Simulation summary

With DFT-r2SCAN, we obtain for millerite (NiS) (R3m) a density of states within about 0.4 eV of the Fermi level of 0.491 states/eV per atom. Calculations on a Fe dopant on a Nb site (Fe<sub>Nb</sub>) (next to 6 S) in ordered NbS<sub>1.5</sub>Se<sub>0.5</sub> (P3m1) (sublattice concentration 1/8) with optB88-vdW (remark: doubtful) yield a density of states within about 0.4 eV of the Fermi level of 0.476 states/eV per atom. With RPBE, we obtain for MgScB4 (Pmmm) a density of states within about 0.4 eV of the Fermi level of 0.197 states/eV per atom. Calculations on Cs<sub>3</sub>V<sub>2</sub>CrF<sub>12</sub> (cesium vanadium chromium fluoride) (Amm2) with DFT-PBE yield a density of states within about 0.4 eV of the Fermi level of 0.353 states/eV per atom, a spin polarisation near the Fermi level of 100 % and a largest spin moment on one atom of 2.809 μB.